Calculated properties

When the reaction MoF6 → MoF5* + F* (opening one of the surface's Si-O bonds) on methylated a-SiO$_{2}$ (SiOCH model) with 2.8 Si-CH$_{3}$ and 1.4 OH per nm² (supercell area of 1.45 nm²) is calculated with optB88-vdW//r²SCAN+rVV10 (remark: r2SCAN+rVV10 missed its lab check on barriers; one patch of a glass that a learned potential made; the slab may have a lower form), the activation barrier from the adsorbed state is 1.05 eV and the transition-state level, with the zero of energy at the separated reactants is 0.42 eV.